Computed values

compound & functional & remark & adatom–Cu bond length (shortest) at the most stable site [Å] & elevation above the unadsorbed surface's outermost atom at the energetically lowest site [Å] & net atomic charge from Bader analysis at the most stable site [e] & adatom local spin magnetic moment, magnitude, by Hirshfeld analysis at the energetically most favorable site [μ_B] \\
\hline
a single Cu adatom on Cu(111) with Ta in a quarter of its top layer & r2SCAN+rVV10 & the added element's arrangement is assumed & 2.34 & 1.46 & -0.09 & 0.00 \\